1. Pca2_1 ZrO$_2$ (011) slab in vacuum (8 cation layers), polar along c, each face carrying 4 H$_2$O per 38 Å² surface cell: r2SCAN+rVV10 (remark: not checked against measurements) mean bond distance from O to its 3 nearest-neighbor cations at the surface the polarization points away from 2.08 Å, average Bader charge of O bonded to 3 cations at the negative polar face -1.28 e, average bond length of OH coordinated to 1 cation on the negatively polarized surface 2.08 Å, mean atoms-in-molecules (AIM) charge of OH linked to 1 cation on the negatively poled face -0.67 e, average M–OH distance for OH bridging 2 metal centers on the P− side 2.17 Å, ⟨q$_{Bader}$⟩ for OH coordinated by 2 cations on the negative polar face -0.71 e